Simulation summary

the 180° domain wall parallel to (11-20) in Al0.917In0.083N (wurtzite, P6_3mc) (armchair domain wall, single random-alloy snapshot (240 sites)) was studied in PBEsol on r2SCAN+rVV10 geometries (remark: not checked against measurements), where its wall energy equals 285 mJ/m² and its mean barrier for the wall to move one step, held flat equals 288 mJ/m².
An O atom (in CO2; bonded to C) of reacted CO2 (inserted into a surface Si-Si bond) on Si(100)-2×1 surface saturated with H–Si–Si–OH dimers, all oriented the same way within a row (coverage = 0.85/nm2) was studied in HSE06 ΔSCF on r2SCAN+rVV10 geometries (remark: not checked against measurements; other products may be lower; less sure, as electrons probably drifted into a level that the hole pulls down), where its core-level O 1s binding-energy shift (relative to O bonded to C in gaseous CO2) equals -5.42 eV.
H in an interstitial position (H_i) in zincblende InP (μ_tot(q = 0) = 1 μB, μ_tot(q = -1) = 0 μB, q = 0 in a metastable atomic configuration) was studied in HSE06 hybrid DFT (remark: one charge is never the lowest (negative U)), where its mass-weighted displacement ΔQ between the charge states (0/-1) equals 5.20 amu^½ Å and its largest displacement of an atom between the charge states (0/-1) equals 0.38 Å.
Within ωB97M-V/SMD//B3LYP-D4, the second intermediate in the aqueous cleavage of the Si-N bond of Si(OSiH3)2(NH2)-NHSiH3 (a cluster model of silicon oxynitride) by HF with H3O⁺ (3 further explicit waters, etchant at 1 mol/L, its parts already together, associative path; at this point: adduct) is found to have a Si-N Wiberg bond order (bond to the leaving group) of 0.47, an intrinsic atomic orbital charge on the central Si of 1.90 e, an intrinsic atomic orbital charge on the leaving N of -0.94 e and a Si-F Wiberg bond order (new bond) of 0.58.
a vacuum-separated ZrO2 (111) slab containing 5 cation planes and constructed from the non-centrosymmetric orthorhombic structure (space group Pca2_1) (polar axis along c, 1 HF adsorbed on each surface per 46 Å² cell) was studied in PBEsol on r2SCAN+rVV10 geometries (remark: not checked against measurements), where its energy of the crystal that it was cut from relative to the bulk monoclinic (P21/c) phase equals 52.3 meV per cation.
Si-terminated C54 TiSi2(010) with a flat, clean surface (cut with its top layer 0.62 Å above the next (Si) layer, primitive surface cell, with a the shortest axis and c the longest) was studied in r2SCAN meta-GGA, where its relaxation of the top interlayer spacing (negative if it contracts) equals -36.4 %.
Within PBEsol (partly with r2SCAN force constants) + T-matrix and Boltzmann transport, Mg on Si's site in β-Si3N4 (P63/m) (charge -2, no free-carrier scattering, 1e20 defects/cm³, averaged over directions) (remark: the same calculation in r2SCAN missed its lab check on dopants that give free carriers; the defect's scattering is probably a little low; this method makes the pure crystal's conductivity far too high; a defect's relative effect may be much too large) is found to have a reduction of the lattice thermal conductivity at 300 K of 47 %.
Within r2SCAN meta-GGA, indium on the hafnium site near the interface of a-HfO2 on a-InGaZn4O7 (z = 0.7 Å into a-HfO2 (z = 0 at interface 1), bonding neighbors: 5 O) (remark: one site in one model; a metastable level in HSE06; the same calculation in HSE06 missed its lab check) is found to have a transition level above valence band of amorphous InGaZn4O7 (+1/0) of 0.53 eV and a transition level above valence band of amorphous InGaZn4O7 (0/-1) of 0.66 eV.
the third transition state in the aqueous cleavage of the Si-N bond of Si(NH2)2(OH)-NH2 (a cluster model of silicon nitride) by F⁻ (3 further explicit waters, etchant at 1 mol/L, associative path; at this point: Si-N breaks and H transfer) was studied in ωB97M-V/SMD//B3LYP-D4, where its Si-N Wiberg bond order (bond to the leaving group) equals 0.12, its intrinsic atomic orbital charge on the central Si equals 1.86 e and its intrinsic atomic orbital charge on the leaving N equals -0.85 e.
gaseous nPr (name: propyl radical) was studied in binary-encounter-Bethe (BEB) theory on Hartree-Fock orbitals with an ωB97M-V threshold, where its peak total electron-impact ionization cross section equals 8.28 Å².
Within r2SCAN meta-GGA, Al on the Si site at the (110) twin boundary in MnP-type NiSi (replacing Si at the most open boundary site, coverage of one solute atom per 0.68 nm²) (remark: not checked against measurements) is found to have a segregation energy from a substitutional site in bulk NiSi (negative if bound) of 0.02 eV.
Li on Ga's site next to interstitial H in beta-Ga2O3 (C2/m) (charge -1, at a 4-fold site of Ga, Cs symmetry, atom: the defect's H, with 1 O as neighbours) was studied in r2SCAN meta-GGA, where its single-atom (Einstein) wavenumber (stiffest axis, with all other atoms held) equals 3560 cm-1, its single-atom (Einstein) wavenumber (middle axis, with all other atoms held) equals 789 cm-1 and its single-atom (Einstein) wavenumber (softest axis, with all other atoms held) equals 690 cm-1.